Calculated properties

Formula	Symmetry	Theory	Calculated energy band gap [eV]	measured
Li3SbSe4	Pna21, #33	HSE06	2.3	-
La2InAlO6	P21/c, #14	r²SCANh	5.7	-
CsTaW3Te2S6	P-6m2, #187	HSE06	1.6	-
LuV6S8	P-3m1, #164	r2SCAN	0.0	-
Bi2CdO6	P-31m, #162	HSE06	1.4	-
ordered InSb0.75As0.25	P-43m, #215	HSE06	0.2	-
CsSbSe2	C2/c, #15	HSE06	2.3	-
Cu2GaBTe4	I-4, #82	HSE06 with spin-orbit coupling	1.3	-
ordered Sb2Te0.5Se2.5	C2/m, #12	HSE06	0.4	-
Ca3Al2Ge3O12 garnet	-	HSE06	5.6	optical gap 6.0 eV (garnet, approximate, absorption edge near 210 nm, diffuse reflectance)
CsNbOF4	C2, #5	HSE06	6.3	-
BiAlSn6O16	C2/m	HSE06	2.1	-
NaTi9S16	P-3m1, #164	r2SCAN	0.0	-
P2O3	P-1	HSE06+D3	1.8	-
NaSr3CrRu2ReO16	P-4m2, #115	HSE06	2.5	-
W3Si4As2	I4/mmm, #139	HSE06	0.0	-